In5Mg3Ni4 [P-43m, cubic], fixed Pt4Mg3In5 cell by PET-OMat-S (machine-learned potential) (remark: without LO-TO splitting) → highest zone-center phonon frequency 185 cm⁻¹
BrTeTl3 [C2/m, monoclinic], (100) in-plane biaxial strain of +3%, no out-of-plane cell relaxation by DFT (PBEsol) (remark: without LO-TO splitting) → highest zone-center phonon frequency 98 cm⁻¹